Simulation summary

MgHg4SeTe4 in Imm2, No. 44, at 2 GPa by GAM -> lowest Γ-point phonon frequency excluding acoustic modes (imaginary reported as negative) 10.39 cm⁻¹
ZrAl3-type Pd3In, -1% axial strain in the [001] direction by PET-OMat-S (machine-learned potential) -> lowest Γ-point phonon frequency excluding acoustic modes (imaginary reported as negative) 97.30 cm⁻¹
Ba2Ir2CoRhB4 in C222, No. 21 by DFT (PBEsol) -> lowest Γ-point phonon frequency excluding acoustic modes (imaginary reported as negative) 80.45 cm⁻¹
orpiment (As2S3) by PET-OMat-S+D3(BJ) (machine-learned potential) -> lowest Γ-point phonon frequency excluding acoustic modes (imaginary reported as negative) 25.81 cm⁻¹
CdSnO3 in C2/m, No. 12 by r2SCAN+rVV10 -> lowest Γ-point phonon frequency excluding acoustic modes (imaginary reported as negative) 71.92 cm⁻¹
NbSi3CGe3 in Amm2, No. 38 by PET-OMAD-S (machine-learned potential) -> lowest Γ-point phonon frequency excluding acoustic modes (imaginary reported as negative) -72.13 cm⁻¹
Zr3Sn in Pm-3m by hybrid DFT (HSE06) -> lowest Γ-point phonon frequency excluding acoustic modes (imaginary reported as negative) 145.6 cm⁻¹
rutile GeO2 in P42/mnm, +6.75% shear strain between [001] and [110] by PET-OMat-S+D3(BJ) (machine-learned potential) -> lowest Γ-point phonon frequency excluding acoustic modes (imaginary reported as negative) 109.2 cm⁻¹
Ag2PbSiTe4 in I-42m, No. 121 by MACE-MPA-0 (machine-learned potential) -> lowest Γ-point phonon frequency excluding acoustic modes (imaginary reported as negative) 17.98 cm⁻¹
WMoRuPt in Pmmm, No. 47 by PET-MAD-S 1.6 (machine-learned potential) -> lowest Γ-point phonon frequency excluding acoustic modes (imaginary reported as negative) 73.90 cm⁻¹
Sn2TaNbO7 in Cm, No. 8, +2% axial strain in the [001] direction by DFT (PBEsol) -> lowest Γ-point phonon frequency excluding acoustic modes (imaginary reported as negative) 51.17 cm⁻¹, average high-frequency dielectric constant 6.511, directionally averaged long-wavelength refractive index 2.552
La3FeSb in P4mm, No. 99 by DFT (PBEsol) (remark: doubtful) -> lowest Γ-point phonon frequency excluding acoustic modes (imaginary reported as negative) 40.92 cm⁻¹
InGaSSe in C2/m, No. 12 by r2SCAN+rVV10 -> lowest Γ-point phonon frequency excluding acoustic modes (imaginary reported as negative) 36.14 cm⁻¹
SnP in C2/m, No. 12 by r2SCAN+rVV10 -> lowest Γ-point phonon frequency excluding acoustic modes (imaginary reported as negative) 54.51 cm⁻¹
CdMg3Se2STe in Cm by DFT (r2SCAN) -> lowest Γ-point phonon frequency excluding acoustic modes (imaginary reported as negative) 57.81 cm⁻¹
POF in Pna2_1, No. 33 by HSE06+D3(BJ) -> lowest Γ-point phonon frequency excluding acoustic modes (imaginary reported as negative) 16.69 cm⁻¹
CsVN2 in Fd-3m, No. 227 by DFT (r2SCAN) -> lowest Γ-point phonon frequency excluding acoustic modes (imaginary reported as negative) 91.30 cm⁻¹
CaMgPd2Zn in I-4m2, No. 119 by DFT (PBEsol) -> lowest Γ-point phonon frequency excluding acoustic modes (imaginary reported as negative) 97.31 cm⁻¹, e-ph resistivity at 300 K (I ∥ ab) 8.575 micro-ohm cm, ρc (phonon-limited, 300 K) 7.492 micro-ohm cm, e-ph coupling constant 0.198, electronic MFP λe (T = 300 K) 18.46 nm
Co2Ir in P-6m2 by DFT (r2SCAN) (remark: not the ground state; doubtful) -> lowest Γ-point phonon frequency excluding acoustic modes (imaginary reported as negative) 58.19 cm⁻¹
Rh2Sn3Pb in Fmm2, No. 42, at 12 GPa by PET-MAD-S 1.6 (machine-learned potential) -> lowest Γ-point phonon frequency excluding acoustic modes (imaginary reported as negative) 91.79 cm⁻¹
HfPtSi in F-43m, No. 216 by DFT (r2SCAN) -> lowest Γ-point phonon frequency excluding acoustic modes (imaginary reported as negative) 183.5 cm⁻¹, Tr(κL)/3 at 300 K 23.04 W m-1 K-1, directionally averaged lattice thermal conductivity at 300 K without isotope scattering 23.91 W m-1 K-1
Ge5SSe2Te2 in R-3m, No. 166 by PET-OMat-S (machine-learned potential) -> lowest Γ-point phonon frequency excluding acoustic modes (imaginary reported as negative) -117.1 cm⁻¹
Mg3IrAu2 in P4/mmm, No. 123 by hybrid DFT (HSE06) -> lowest Γ-point phonon frequency excluding acoustic modes (imaginary reported as negative) 58.61 cm⁻¹
Cd3STe2 in Imm2, No. 44, -1% (001) biaxial strain by DFT (PBEsol) -> lowest Γ-point phonon frequency excluding acoustic modes (imaginary reported as negative) 26.78 cm⁻¹